First-principles data

Al2GaKP4Sn (R3m) | DFT-HSE06 | calculated E_g: 1.55 eV
MnV3Cl8 (P-3m1) | r²SCAN+U+rVV10 | calculated E_g: 3.22 eV